DFT results

cubic GaP, cadmium-silicon pair (Cd_{Ga}–Si_{Ga}), charge 0, Cs symmetry, local vibrational mode: the 3rd highest of 3 | r2SCAN | harmonic frequency: 446 cm^-1 | harmonic frequency calculated in the 64-atom host supercell with one k-point: 448 cm^-1 | harmonic wavenumber for ²⁸Si → ³⁰Si isotopic substitution at the Si atom of the defect: 438 cm^-1
antipolar orthorhombic (Pbca) HfO2 doped with 12.5 cat.% Ce, εxx = εyy = -2% referred to the polar phase's (001) plane, this phase's own lowest-energy orientation, one SQS realization, Hf28Ce4O64 | r²SCAN+rVV10 | cell volume normalized per cation site: 33.86 Å3 | mean in-plane stress (tensile positive): -0.4 GPa
substitutional fluorine impurity (F_O) in an amorphous oxide of Ga and Zn in the atomic ratio 5:1, charge state +1, fluoride ion, bond lengths F–Ga 1.97 Å and F–Zn 1.99 Å | r2SCAN (remark: a learned potential made the glass; it settled at another place or with other bonds) | highest harmonic vibrational frequency of the defect atoms (host fixed): 371 cm^-1 | net Bader charge of that fluorine atom: -0.78 e
Zn2SnO4 (P4122) with H on 1.56% of the O sites (7.7×10²⁰ cm⁻³), periodic array of neutral dopants, site beside 3 Zn and 1 Sn, at the undoped r2SCAN lattice, site symmetry 1, no spin-orbit coupling | LAK on r²SCAN geometries (remark: the same calculation in HSE06 missed its lab check) | theoretical energy gap change due to doping, between the band edges of host character: 0.124 eV
Hf (space group P6_3/mmc), vanadium diffusion via vacancies, substitutional on the Hf site, paired with V_Hf | optB86b-vdW on r²SCAN geometries (remark: the same calculation in r2SCAN missed its lab check on differences between solutes) | activation energy for diffusion including vacancy formation, thermal equilibrium vacancies: 3.02 eV | activation energy of diffusion at a fixed vacancy concentration: 0.70 eV
clean Mo(110), C atom (bonded to 3 H and Pt) of intact adsorbed Pt(MeCp)Me3, θ = 0.89 nm⁻² | r²SCAN+rVV10 (remark: partly dissociated, with a bond stretched by over 18%) | shortest C–H bond: 1.09 angstrom | d_max(C–H): 1.10 angstrom | vertical offset Δz from the highest non-H atom of the pre-adsorption surface: 3.0 angstrom
clean GaAs(110), C atom (bonded to H and 2 O) of intact adsorbed HCOOH, θ = 0.74 nm⁻² | PBEsol ΔSCF on r²SCAN+rVV10 geometries (remark: not checked against measurements; less sure, as electrons probably drifted into a level that the hole pulls down) | C 1s CLS (ref. C bonded to H and 2 O in HCOOH gas): -2.42 eV
aqueous-phase scission of the silicon–oxygen bond in SiF3-OSi(OH)3 (a molecular model for SiO2) by the OH⁻ ion, microsolvated by 4 extra waters, 1 mol/L etchant, associative route | LC-ωPBE-D3(BJ)/SMD//B3LYP-D4 (remark: this method missed its lab check) | free energy of activation ΔG_act (25 °C, max. rise from reactants or any prior minimum): 62.7 kJ mol⁻¹ | log10 k (Eyring, per bond, k in s⁻¹, 25 °C, 1 M etchant): 1.8
bare wurtzite ZnO(10-10), etch step *OH + *OH → *O + H2O(g) (H2O forming from OH and a neighbouring OH; once the site has reacted with 2 HF), 1.34 nm² cell | transition-state theory on r²SCAN+rVV10 (remark: not checked against measurements; the initial surface may have a lower form; the products lie above the transition state) | log10 of the barrier-crossing rate constant in s⁻¹ at 25 °C: -14.8 | log10 of the barrier-crossing rate constant in s⁻¹ at 250 °C: -2.7 | log10 of the barrier-crossing rate constant in s⁻¹ at 600 °C: 3.7
cyclo[CH2CHCHCH2CHCHCHCH] adsorbed on Rh(100) | RPBE//rev-vdW-DF2 (remark: the same calculation in rev-vdW-DF2 missed its lab check) | adsorption energy (negative values indicate binding): -1.55 eV | E_f (vs. CH4(g), H2(g)): 8.94 eV
H-Ge(110) surface with each top Ge atom singly terminated, etch step (*Ge)(*GeH)Ge(OH)2 + H2O(g) + NH3(g) → (*Ge)Ge(OH)3 + *GeH2 + NH3(g) (H2O breaking the Ge-Ge chain bond, with NH3 as the proton's relay; once the site has reacted with 1 H2O), 1.36 nm² surface cell | r²SCAN+rVV10 (remark: its k-points omit Γ, so the gap may be too wide) | theoretical initial thin-slab band gap including surface states: 2.02 eV | theoretical band gap of the thin slab at the transition state, including surface states: 1.53 eV | theoretical electronic gap of the thin product slab (surface states included, no gas-phase products present): 1.71 eV
otherwise bare Si(001)-2×1 with a single-atomic-layer Ge termination, reaction SiHCl2* → SiHCl* + Cl* (decomposition of an adsorbed fragment; the group's Cl moves to a surface Ge atom that is three or more bonds from its site, and its Si atom bonds to a surface Ge atom that is two bonds from its site) at the two atoms of one dimer (Ge-SiHCl2 and Ge-H), 2.36 nm² surface cell | RPBE//r²SCAN+rVV10 (remark: not checked against measurements; the reference surface relaxed to a lower form) | energy change of the reaction: 0.44 eV | reaction energy to the product, at the best site found: -0.01 eV
cleavage of the gallium-nitrogen (Ga-N) bond of the GaN model cluster GaF2(H2O)-NHGa(OH)2(H2O) by H2O2 in water, the O-O bond of H2O2 remaining whole, explicit solvation by 3 further H2O, 1 mol dm⁻³ etchant, mechanism in which the metal first coordinates the new ligand | B3LYP-D4/C-PCM (remark: this method missed its lab check; the metal has fewer neighbors than in many solids, so may react far more easily than its film; the metal may hold too few waters; ωB97M-V's barriers on metals are below measured ones; forms with a further bridge, which can be much lower, were left out) | increase in Gibbs energy at 25 °C across the pair of points setting the barrier in ωB97M-V: 77.1 kJ mol⁻¹
hydroxylated m-ZrO2(-111) (2.3 terminal OH, 2.3 bridging OH and 2.3 H2O per nm²), reaction O-H* + ZnEt2 → O-ZnEt* + C2H6 (first ligand exchange), 1.33 nm² surface cell | transition-state theory on r²SCAN+rVV10 (remark: this method missed its lab check on barriers; other bonds change too) | log10 of the rate constant in s⁻¹ from the adsorbed state at 100 °C: 7.5 | log10 of the rate constant in s⁻¹ from the adsorbed state at 200 °C: 8.7 | log10 of the rate constant in s⁻¹ from the adsorbed state at 300 °C: 9.5 | log10 of the rate constant in s⁻¹ from the adsorbed state at 400 °C: 10.1
amorphous SiO2 with 4.1 F per nm², Hf atom (bonded to 4 F, and to 2 O of the surface) of intact adsorbed HfF4, coverage 0.69 per nm² | r²SCAN ΔSCF on r²SCAN+rVV10 geometries (remark: not checked against measurements; one small patch, and a learned potential made the glass; the surface is metastable, as it has a lower form; less sure for a transition metal in a compound) | Hf 4f7/2 binding energy shift relative to Hf bonded to 4 F in gas-phase HfF4: -1.29 eV | Hf 4f7/2 CLS in the initial-state approximation, relative to Hf bonded to 4 F in an isolated HfF4 molecule: -0.17 eV | Hf 4f7/2 final-state shift (screening part only) vs. Hf bonded to 4 F in HfF4(g): -1.12 eV
a-InGaZnO (In:Ga:Zn = 1:4:1), O atom (bonded to 1 In, 1 Ga and 1 Zn; 3.58 Å from the defect) (the higher in coupling of 2 such) at an O vacancy (charge +2; the missing O was bonded to 2 Ga and 1 Zn; nearest metals Zn at 2.0 Å, Ga at 2.3 Å, Ga at 2.6 Å, In at 3.0 Å and Ga at 3.7 Å) | HSE06 on r²SCAN geometries (remark: such values missed their lab check; a learned potential made the glass; includes a lasting rearrangement of the glass) | nuclear quadrupole coupling constant C_Q of ¹⁷O: 6.13 MHz